Calculated properties

LaAuGa₂ in R3̄m, #166; r²SCAN; DOS near EF (about ±0.2 eV): 0.427 states/eV per atom; avg. Fermi velocity vF: 6.146 10⁵ m/s
La₂Mn₂O₃Te₂ in I4/mmm, #139, -2.4% biaxial strain in the (100) plane; HSE; calculated band-gap energy: 2.13 eV
SrCaI₄ in Cmmm, #65; r²SCAN; cell volume per atom: 45.9 A^3/atom
AuAlS₂ in R3̄m, #166; AK13; directionally averaged hole effective mass (harmonic mean): 0.754 m0
ScGeS in P4/nmm, #129; rMS-RPBEl; cell volume per atom: 18.4 A^3/atom
TiNbCoSi2 in I-4m2, at 2.5 GPa; GGA-PBEsol; cell volume per atom: 14.7 A^3/atom
Mg₃Zn₂O₅ in R3̄m, #166, +0.8% biaxial strain in the (0001) plane; GAM; cell volume per atom: 10.1 A^3/atom
Ni3In in P63/mmc; HLE17; DOS near EF (about ±0.2 eV): 1.120 states/eV per atom; spin polarization near EF: -23.38 %; largest atomic spin magnetic moment: 0.056 μ_B
BaYAu₂ in P4/mmm, #123, on the lattice of BaCaAu2; HSE12s+SOC (remark: doubtful); DOS near EF (about ±0.2 eV): 0.752 states/eV per atom; avg. Fermi velocity vF: 4.539 10⁵ m/s
TiAlSb in P4/nmm, #129; GGA-PBEsol; E_form: -0.32 eV per atom
Ag₃Y₆Al₂In in Immm, #71; GGA-PBEsol; wavenumber of the lowest-lying optical phonon at the Brillouin zone centre (negative if imaginary): 23.24 cm^-1
Cu₃CdZn₂Te₆ in P3m1, #156; GGA-PBEsol; bulk modulus: 54 GPa
ZnC₂N₂S₂ in C2/m, #12; r2SCAN+rVV10; wavenumber of the lowest-lying optical phonon at the Brillouin zone centre (negative if imaginary): -52.75 cm^-1
SnPbGe₃Si₃ in Pm, #6, -2% biaxial strain in the (001) plane; HSE; cell volume per atom: 24.1 A^3/atom
Al₂B₃N₅ in I4̄m2, #119, at 5 GPa; HSE; calculated minimum vertical band gap: 4.663 eV
W₂NiAl₃ in R3̄m, #166, -3% uniaxial strain along [0001]; CHGNet 0.3.0 (machine-learned potential) (remark: without LO-TO splitting); maximum zone-center phonon frequency (no LO-TO splitting): 529 cm^-1
MgBeZn₄Se₆ in P3m1, #156; PET-OMat-S (machine-learned potential); wavenumber of the lowest-lying optical phonon at the Brillouin zone centre (negative if imaginary): 31.17 cm^-1; average lattice thermal conductivity at room temperature: 9.110 W m⁻¹ K⁻¹; in-plane (⊥ c) lattice thermal conductivity at room temperature: 9.706 W m⁻¹ K⁻¹; κL,c(300 K): 7.917 W m⁻¹ K⁻¹; average κL at room temperature (isotopically pure): 9.462 W m⁻¹ K⁻¹
In₃GaAlAs₅ in R3m, #160, on the lattice of In3GaAlP5; vdW-DF-cx; calculated band-gap energy: 0.21 eV
BaZn₂MgSi₂O₈ in P3̄, #147; HSE; wavenumber of the lowest-lying optical phonon at the Brillouin zone centre (negative if imaginary): 106.0 cm^-1
VMoPt₄ in Pmmm, #47; PET-MAD-S 1.6 (machine-learned potential); bulk modulus: 231 GPa
wurtzite beryllium sulfide, -1.5% biaxial strain in the (11-20) plane; GGA-PBEsol (remark: without LO-TO splitting); maximum zone-center phonon frequency (no LO-TO splitting): 633 cm^-1
Pd₂SiGeS₈ in P1̄, #2; SCAN+rVV10 (remark: doubtful); average electron effective mass: 0.47 m0
WTi₂MoC₄ in R3m, #160; MACE-MPA-0 (machine-learned potential); cell volume per atom: 10.3 A^3/atom
TaW₃CN₃ in P3m1, #156; HSE; cell volume per atom: 12.2 A^3/atom